Simulation summary

TiO$_{2}$(001) (anatase, hydroxylated, terminal OH at 4.7 nm⁻²), F atom (bonded to Mo, and to Ti of the surface; F-Mo 2.06 Å, F-surface Ti 2.03 Å) of intact adsorbed MoF6, coverage 0.78 per nm² by PBEsol ΔSCF on r²SCAN+rVV10 geometries (remark: its lab check passed, but had no case like this; the real surface's full reconstruction is left out; at best metastable, as a reacted form is lower) => F 1s binding energy (referenced to the vacuum level of the adsorbate-free surface, calibrated to one measured line) 690.80 eV
fluorinated monoclinic HfO$_{2}$($\bar{1}$11) surface (18.3 F/nm²), surface F atom (bonded to Hf; 0.5 Å below the adsorbate-free surface's top heavy atom) beside intact adsorbed dicobalt hexacarbonyl tert-butylacetylene, coverage 0.76 per nm² by r²SCAN ΔSCF on r²SCAN+rVV10 geometries (remark: its lab check passed, but had no case like this; the surface is metastable, as it has a lower form; a bond of the surface opens; less sure, as electrons probably drifted into a level that the hole pulls down) => F 1s binding energy (referenced to the vacuum level of the adsorbate-free surface, calibrated to one measured line) 691.10 eV
clean (010) surface of β-Ga$_{2}$O$_{3}$, F atom (bonded to Mo; F-Mo 1.86 Å) of intact adsorbed MoF6, coverage 0.73 per nm² by PBEsol ΔSCF on r²SCAN+rVV10 geometries (remark: its lab check passed, but had no case like this; the surface is metastable, as it has a lower form; partly dissociated, with a bond stretched by over 18%; at best metastable, as a reacted form is lower; a bond of the surface opens; less sure, as electrons probably drifted into a level that the hole pulls down) => F 1s binding energy (referenced to the vacuum level of the adsorbate-free surface, calibrated to one measured line) 689.90 eV
bare wurtzite ZnO(10-10), F atom (in F5Mo; bonded to Mo, and to Zn of the surface; F-Mo 2.09 Å, F-surface Zn 1.94 Å) of reacted MoF6 (split into F5MoO (with O from the slab, on Zn) and F (on Zn)), coverage 0.75 per nm² by r²SCAN ΔSCF on r²SCAN+rVV10 geometries (remark: its lab check passed, but had no case like this; other products may be lower) => F 1s binding energy (referenced to the vacuum level of the adsorbate-free surface, calibrated to one measured line) 689.73 eV